First-principles data

Formula  Space group  System  Method  Remark  Isotropic ⁵⁵Mn hyperfine coupling a [MHz]  Axial ⁵⁵Mn hyperfine coupling b (A∥ = a + 2b) [MHz]
β-Si3N4  P63/m  Mn on Si's site, charge 0, spin 3/2, about Cs symmetry, nucleus: Mn with 4 N at 1.80 to 1.85 Å, part of the defect and with the most spin  PBEsol on HSE06 geometries  transition-metal guests' couplings missed their lab check; the orbital term is left out, and may be large  -84.0  -34.8
InGaZnO4 (IGZO)  P2/m, #10  Ga-site Mn, Ga and Zn ordered in rows, charge 0, spin 2, about Cs symmetry, nucleus: Mn with 5 O at 1.90 to 1.97 Å, part of the defect and with the most spin  r2SCAN on HSE06 geometries  transition-metal guests' couplings missed their lab check; the orbital term is left out, and may be large  -109  -31.6
c-indium(III) oxide  -  In-site Mn, charge 0, spin 2, on the In site with 6 O at a mean 2.19 Å, about C2 symmetry, nucleus: Mn with 6 O at 1.93 to 2.30 Å, part of the defect and with the most spin  DD-PBE0 on HSE06 geometries  transition-metal guests' couplings missed their lab check; the orbital term is left out, and may be large  -100  28.8
silicon-I  -  Mn in an interstitial position, charge 0, spin 3/2, about C3v symmetry, nucleus: Mn with 10 Si at 2.42 to 2.79 Å, part of the defect and with the most spin  PBEsol on HSE06 geometries  transition-metal guests' couplings missed their lab check; the orbital term is left out, and may be large  -97.0  10.7